crystal; space group; method; wavelength (dip in reflectance) [nm]; reflectance (dip in reflectance) [%]
Cu2TiSn; Pmmn; DFT (r2SCAN); 470; 39